Calculated properties

| Crystal | Case | Theory | Shortest interfacial Ir–Zn bond, adsorbate Ir to surface Zn [angstrom] | Longest intra-adsorbate C-C bond length [angstrom] | d(Ir–O) in the adsorbate [angstrom] | Longest C-O bond length in the adsorbate [angstrom] | d(Ir–C) in the adsorbate [angstrom] |
|---|---|---|---|---|---|---|---|
| Ir(acac)(CO)₂ on the Zn-precovered Ir(111) slab, 15.5 Zn nm⁻² | 1.61 nm² cell, acac: acetylacetonate | rev-vdW-DF2 | 3.01 | 1.50 | 2.05 | 1.29 | 1.85 |